Calculated properties

grain boundary diffusion of S along the Σ3(111)[1-10] symmetric tilt boundary of fcc Ir
functional: r2SCAN
remark: this method missed its lab check; the defect probably lies lower away from the boundary
diffusion barrier of the S interstitial or interstitialcy along [1-10]: 1.45 eV
diffusion barrier of the S interstitial or interstitialcy along [11-2]: 1.45 eV